compound; space group; functional; remark; bulk modulus [GPa]
ScCo2Pb; Fm-3m; HSE03; doubtful; 84
AuSnAs; #156; HSE06; -; 85
Lu2AlGaN4; C2/m; PET-MAD-S 1.6 (machine-learned potential); -; 207
CsRb2I3; #164; LDA; -; 18
MnAlIn; Imma; HSE06; not the ground state; 51
MgHfNi2; Fm-3m; PBEsol; -; 138
LaPdSi; #194; PET-MAD-S 1.6 (machine-learned potential); -; 82
Na3LiSr2Se4; Cm; PBEsol; -; 32
SrEuCu2As2; #164; PET-OMat-S (machine-learned potential); -; 59
Ag2InAlS2Se2; #1; PBEsol; -; 60
Na2Li2BaP2; #166; PET-MAD-S 1.6 (machine-learned potential); -; 35
Sc2ZnAl3; #166; PET-OMat-S (machine-learned potential); -; 84
B4P2AsSb; P3m1; GFN1-xTB (tight binding); -; 149
L12 ScIr3; -; r2SCAN; -; 265
Al4As2PSb; #82; PBEsol; -; 70
YHfRuAg; #99; PET-MAD-S 1.6 (machine-learned potential); -; 99